{"formula": "AgGaO4Zn2", "sg": "I-42m", "case": "Ag-site vacancy", "xc": "r²SCAN with HSE06 band edges", "remark": "further charges may be stable", "unpaired electrons (charge 0)": 1, "unpaired electrons (charge -1)": 0.00}
{"formula": "HfZrO4", "sg": "Pc", "case": "Al on Zr's site next to Y on Zr's site, an ordered alloy", "xc": "r2SCAN meta-GGA", "transition level above valence band (0/-2) [eV]": 0.58}
{"formula": "Cu2ZnSiTe3S", "sg": "Cm", "case": "P on Si's site", "xc": "r²SCAN with HSE06 band edges", "zero phonon line (electron capture at charge +1) [eV]": 0.61, "relaxation energy (electron capture at charge +1) [eV]": 0.20, "mean phonon energy (electron capture at charge +1) [meV]": 23, "lower bound on the Huang Rhys factor (electron capture at charge +1)": 8.9, "classical barrier to nonradiative capture (electron capture at charge +1) [eV]": 0.21, "emission peak if radiative (electron capture at charge +1) [eV]": 0.41}
{"formula": "CaH6O16S4", "sg": "P-1", "xc": "r²SCAN+rVV10", "theoretical band gap [eV]": 6.8}